Q: What does DFT-HSE06 give for Ga2ScIn3N6 (P1)?
A: The alloy formation enthalpy from the Imm2 parent compounds GaIn2N3 and GaSc2N3 is -2.893 meV per atom.